First-principles data

CuPb2 in P42/mnm by r2SCAN, for the best-conducting or the mean polarisation (remark: above a zero of ε1 at 1.36 eV that is too damped to count) => energy of the first plasmon for the polarisation of highest conductivity or averaged over polarisations 9.95 eV
YAl in Cmcm by r2SCAN (remark: the magnetic order is undecided) => net magnetic moment μ 0.2 μB per atom
SbPo2Te2 in R-3m by rev-vdW-DF2 => ΔE vs. competing phases 40 meV per atom
Ag3HgNbO4 in P1 by r2SCAN => calculated smallest direct gap 2.18 eV